When CoAuSe$_4$ in No. 14 is calculated with SevenNet-l3i5 (machine-learned potential), the bulk modulus is 79 GPa. We ran optB88-vdW on B substituting for Si (site 3 of 4) in SnSi4C5 in P3m1 (1 in 12) (remark: doubtful: it includes the strain energy of another functional's geometry) and found that its substitution energy is 2.25 eV.